First-principles data

[r²SCAN] Nb2Pt9Al in P4/mmm, neutral Pt vacancy (site 1 of 4), 24-atom cell: average DOS within approximately ±0.4 eV of the Fermi level = 0.607 states/eV per atom
[HSE06] Al4 Ni2 Pt1 Ru1 in #99, Va_{Ru}⁰, simulation box of 32 atoms: average DOS within approximately ±0.4 eV of the Fermi level = 0.307 states/eV per atom
[LDA] Mn1 Ni1 Zn6 in #123: average DOS within approximately ±0.4 eV of the Fermi level = 0.413 states/eV per atom, spin polarization near the Fermi level = -13.93 %, largest atomic spin magnetic moment = 2.917 μ_B
[r2SCAN+D3(BJ)] Ge1 Rh5 Sc6 in #71, Va_{Rh}⁰ (site 1 of 3), simulation box of 24 atoms: average DOS within approximately ±0.4 eV of the Fermi level = 0.467 states/eV per atom
[PBEsol] Ag5 Ir1 Sc6 in #65: average DOS within approximately ±0.4 eV of the Fermi level = 0.825 states/eV per atom, polycrystalline shear modulus in the Voigt-Reuss-Hill approximation = 34.45 GPa, isotropic Young's modulus in the Voigt–Reuss–Hill (VRH) scheme = 92.83 GPa, Poisson's ratio (Hill) = 0.347, polycrystalline P-wave velocity = 4.466 km s⁻¹, polycrystalline transverse sound velocity = 2.160 km s⁻¹
[r²SCAN] RbFe2Te3 in C2221 (remark: doubtful: the cells may differ in a second way, such as a distortion that only some of them made, so their differences needn't come from the stated change): average DOS within approximately ±0.4 eV of the Fermi level = 0.511 states/eV per atom
[HSE06] Hf3 O1 Zr1 in #1, N_{O} (next to 5 Hf and 1 Zr), 1/6 substitution: average DOS within approximately ±0.4 eV of the Fermi level = 0.410 states/eV per atom
[LDA] Au1 Sb1 in #225, Sb_{Au}⁰, simulation box of 32 atoms (remark: doubtful): average DOS within approximately ±0.4 eV of the Fermi level = 0.499 states/eV per atom
[vdW-DF-cx] Al4 Ba7 Ge9 in #42, Sn_{Al} (4-fold site), 1/8 substitution: average DOS within approximately ±0.4 eV of the Fermi level = 0.326 states/eV per atom
[PBEsol] Ca1 Cu2 O3 in #59, Sc_{Cu}, Sc doping level: 6.25%: average DOS within approximately ±0.4 eV of the Fermi level = 0.311 states/eV per atom
[r2SCAN+SOC] Ag4 Bi1 Sb3 Sr2 in #115: average DOS within approximately ±0.4 eV of the Fermi level = 0.242 states/eV per atom
[HSE06] C2 Hf1 N3 Ti4 in #107: average DOS within approximately ±0.4 eV of the Fermi level = 0.237 states/eV per atom
[r2SCAN+D3(BJ)-ATM] Ba2 O18 Ru7 in #2, P_{O} (site 8 of 9), 1/18 substitution (remark: doubtful): average DOS within approximately ±0.4 eV of the Fermi level = 0.360 states/eV per atom, spin polarization near the Fermi level = -10.09 %, net spin magnetic moment per cell = 1.092 μ_B, largest atomic spin magnetic moment = 1.224 μ_B
[r2SCAN+D3(BJ)] Ge2 Mo5 V1 in #115, Va_{V}⁰, simulation box of 32 atoms: average DOS within approximately ±0.4 eV of the Fermi level = 0.510 states/eV per atom
[rVV10] Mo4 S10 Ta1 in #8: average DOS within approximately ±0.4 eV of the Fermi level = 0.257 states/eV per atom
[r2SCAN+rVV10] Al1 V3 in #123, Cr_{V} (9-fold site), 1/24 substitution: average DOS within approximately ±0.4 eV of the Fermi level = 0.819 states/eV per atom
[r2SCAN+D4] GaAl2N2As in P3m1, Cd substituting for Al (site 3 of 4), 1 in 16: average DOS within approximately ±0.4 eV of the Fermi level = 0.066 states/eV per atom
[SCAN] Al5 As1 In1 N5 in #156: average DOS within approximately ±0.4 eV of the Fermi level = 0.093 states/eV per atom
[PBEsol] Cu2 Si1 in #189, Va_{Si}⁰ (site 2 of 2), simulation box of 27 atoms: average DOS within approximately ±0.4 eV of the Fermi level = 0.279 states/eV per atom
[r2SCAN+rVV10] 1T-HfTe2 in #164, Sb_{Hf}, 1/9 substitution (remark: doubtful): average DOS within approximately ±0.4 eV of the Fermi level = 0.241 states/eV per atom
[HSE06+D3(BJ)] Se1 Te5 Zr3 in #156, Va_{Zr}⁰ (site 3 of 3), simulation box of 36 atoms: average DOS within approximately ±0.4 eV of the Fermi level = 0.277 states/eV per atom
[HSE06] Nb3 Sn2 V4 in #164, Sn_{Nb}⁰ (next to 6 Sn and 8 V), simulation box of 36 atoms (remark: doubtful: a missing or small moment may come from starting with too little spin, or none): average DOS within approximately ±0.4 eV of the Fermi level = 0.663 states/eV per atom
[AM05] Au1 Sb1 Ta6 in #115: average DOS within approximately ±0.4 eV of the Fermi level = 0.935 states/eV per atom
[r²SCAN] Al7 Cu5 Zr1 in #5, Va_{Al}⁰ (next to 7 Al, 6 Cu and 1 Zr), simulation box of 26 atoms: average DOS within approximately ±0.4 eV of the Fermi level = 0.292 states/eV per atom
[HSEsol] CuNiIrS4 in Imma, Nb substituting for Ir, 1 in 4 (remark: doubtful: the cells may be in different spin or electronic states, so their differences needn't come from the stated change): average DOS within approximately ±0.4 eV of the Fermi level = 0.227 states/eV per atom
[r2SCAN+rVV10] NbPd5Zn in P4/mmm: average DOS within approximately ±0.4 eV of the Fermi level = 0.234 states/eV per atom
[HSE06] hexagonal Pd2Ge, Ag_{Pd} (11-fold site), Ag doping level: 5.56%: average DOS within approximately ±0.4 eV of the Fermi level = 0.153 states/eV per atom
[TM] D019 Ni3Sn, Sb_{Sn}, 1/6 substitution: average DOS within approximately ±0.4 eV of the Fermi level = 0.821 states/eV per atom
[r²SCAN] CaNi4O8 in R-3m, Cu substituting for Ni (site 1 of 2), 1 in 8: average DOS within approximately ±0.4 eV of the Fermi level = 0.410 states/eV per atom, spin polarization near the Fermi level = 17.53 %, net spin magnetic moment per cell = 4.21 μ_B, largest atomic spin magnetic moment = 1.625 μ_B
[r2SCAN+SOC] ZrTiMo2C4 in P-1, Nb substituting for Zr, 1 in 4: average DOS within approximately ±0.4 eV of the Fermi level = 0.308 states/eV per atom
[PBEsol] Hf4ZnN3 in P63/mmc, F substituting for N (site 2 of 2), 1 in 18: average DOS within approximately ±0.4 eV of the Fermi level = 0.349 states/eV per atom
[r²SCAN] Ca2Pd4Ga3Si in P-4m2: average DOS within approximately ±0.4 eV of the Fermi level = 0.443 states/eV per atom